Simulation summary

## wurtsalt ZnZrN2 [P3m1], (11-20) surface, 9.8 Å film
HSE06 results
conduction band minimum below the vacuum level: 1.57 eV